DFT results

Q: What does DFT-r2SCAN give for the Ru$_{2}$Si/InP(110) interface?
A: The interfacial energy σ is 0.943 J m-2.

Q: What does DFT-r2SCAN give for LaSi2 on InGaP2(001)?
A: The interfacial energy σ is -0.175 J m-2.